{"formula": "ordered Hg₀.₅Zn₀.₅S₀.₅Se₀.₅", "sg": "P3m1, trigonal", "xc": "Stillinger-Weber (force field)", "mean atomic volume [A^3/atom]": 24}
{"formula": "Zr3CN", "sg": "R-3", "xc": "PBEsol", "cell length a [Å]": 5.652, "lattice parameter c [Å]": 15.80}
{"formula": "hcp Ru(10-10)", "sg": "P6₃/mmc, hexagonal", "case": "18.8 Å thick film", "xc": "EAM (force field)", "surface energy per unit area [J m⁻²]": 2.9}
{"formula": "diamond cubic Si(001)", "case": "H-capped slab of thickness 17.8 Å", "xc": "HSEsol", "computed band gap [eV]": 1.5, "experimental value": "bulk Si (Fd-3m): band gap = 1.1 eV (bulk)"}